Formula, Space group, System, Method, Remark, Result
"initially clean anatase TiO2(001) after substitution of 3.1 O atoms per nm², each by 2 Cl", -, lateral cell area of 1.28 nm², r2SCAN+rVV10, "a rebuilt layer, which a real surface needn't reach; from a provisional projection; the starting surface has a lower form", "ICOHP before modification, averaged over the intact back bonds between O and lifted surface Ti bound to 2 added Cl -4.18 eV; average ICOHP(Ti–O) after modification over the back bonds that remain intact for a lifted surface Ti bound to 2 added Cl -5.43 eV"
RuSi, "Pm-3m, #221", "shear plane (110), shear direction [1-10], remaining stresses zero", DFT (PBEsol), past the first instability in r2SCAN, τ_true(γ = 12.2%) 19.7 GPa; τ_true(γ = 14%) 20.4 GPa; τ_true(γ = 15%) 20.3 GPa; τ_true(γ = 17.5%) 19.8 GPa
Zr diffusion along the coincidence interface of Cu(111) with Al-terminated α-Al2O3(0001), -, "matched at 13:4 surface cells, rotated by 13.9°, Al2O3 strained by -4.2% and -4.2%", r2SCAN meta-GGA, "this method missed its lab check; an idealized interface; metastable, as the host can rebuild around the defect; the cell's two interfaces act on each other across the thin layer", segregation energy referenced to the solute's lowest-energy site in bulk Cu (negative values favor segregation) -2.94 eV
LaCl3 surface with (10-10) orientation, -, "reaction La* + Cl* + CH3SH(g) → La(SCH3)* + HCl(g) at a top La atom (originally bonded to 8 Cl), lateral cell area of 1.96 nm²", rev-vdW-DF2//r2SCAN+rVV10, not checked against measurements, ΔE of ligand uptake 0.39 eV
cleavage of the Zr–O bond by HF in water for the ZrF3-OZr(OH)3 cluster model of ZrO2, -, "3 added explicit waters, c(etchant) = 1 mol/L, via initial addition of the new group to the metal", r2SCAN-D4/SMD//B3LYP-D4, "this method missed its lab check; includes the metal's uptake of water; the metal may hold too few waters; forms with a further bridge, which can be much lower, were left out", "Gibbs free energy of the first transition state (Zr-F bond formation and H transfer) relative to the separated reactants at 25 °C -71.1 kJ/mol; Gibbs free energy at 25 °C of intermediate Int1 (after the metal binds a new ligand other than water, before bond cleavage) referenced to the infinitely separated reactants -135.2 kJ/mol; free energy of the second transition state (2 hydrogen transfers) with respect to the isolated reactants at 25 °C -81.9 kJ/mol; Gibbs energy of the 2nd intermediate with respect to the infinitely separated reactants at 25 °C (bond retained, new group other than water coordinated to the metal) -138.0 kJ/mol; TS3 free energy vs. free reactants (Zr-O bond rupture, 25 °C) -86.6 kJ/mol"
clean alpha-Al2O3 (1-102), -, "ordered monolayer of the alcohol C18H38O (R-OH → RO* + H*, R = octadecyl, H* on a surface anion), grafting density 4.11 molecules/nm², 1 per simulation cell", rev-vdW-DF2, this kind of calculation missed its lab check; such changes were mostly too negative, WF shift vs. uncoated substrate (flat-band vacuum-level step) -0.51 eV
SiH4 adsorbed on Si-terminated tetragonal WSi2(112) precovered with 4.8 CH3 per nm², -, 1.24 nm² cell, rev-vdW-DF2, this method missed its lab check on clean surfaces, "chemisorption or physisorption energy (negative if bound) -0.17 eV; change in adsorbate binding energy from the clean surface (positive = weakened, negative = strengthened) 0.06 eV"
the reaction Al(MeCp)(CH3)2* → Al(CH3)2* + (MeCp)* on Al-terminated D023-ZrAl3(110), -, -, RPBE//rev-vdW-DF2, "no saddle, as the path falls straight to the products", "energy of the highest point on the proposed path relative to the adsorbed reactant 0.03 eV; barrier along the proposed path, relative to the gas-phase reactant -0.11 eV"
reaction Si(CH3)3(N(C(CH3)(NCH3))(CH3))* → Si(CH3)2(N(C(CH3)(NCH3))(CH3))* + CH3* on Ni(111), -, -, optB88-vdW//rev-vdW-DF2, not checked against measurements, reaction energy with each species adsorbed separately -0.70 eV
wurtzite GaN, "P6_3mc, #186", "Zn-Fe pair (Zn_Ga–Fe_Ga), charge -1, spin 5/2, about Cs symmetry, nucleus: Fe with 4 N at 1.92 to 1.98 Å, part of the defect and with the most spin", DD-PBE0 on HSE06 geometries, "transition-metal guests' couplings missed their lab check; the orbital term is left out, and may be large", isotropic ⁵⁷Fe hyperfine coupling constant A_iso -14.4 MHz; iron-57 axial hyperfine constant (A∥ − A_iso)/2 -0.13 MHz
"reconstructed a-SiO2 surface with OH, further modified with 0.7 HF per nm²", -, "recoil ejection of SiF(OH) from the surface, recoil: 15.68 eV to whole SiF(OH), direction: outward normal, Si-O bonds to surface: 2, depth of group's Si below highest atom: 2.58 Å, cell: 1.45 nm², temperature: 0 K, one trajectory", r2SCAN molecular dynamics, a learned potential made the glass, increase in potential energy at t = 154.25 fs 11.46 eV; increase in potential energy at t = 191.75 fs 11.86 eV
bixbyite In2O3, -, "Mg-Ge pair (Mg_In–Ge_In), ground-state configuration in each charge state", HSE06 hybrid DFT, not checked against measurements, "lowest principal elastic dipole moment at charge 0 (positive sign: defect expands the lattice) -17.9 eV; intermediate principal elastic dipole component, charge 0 (sign convention: positive = expansive) -16.4 eV; elastic dipole tensor, max. principal value (q = 0, > 0 for expansion) -13.2 eV"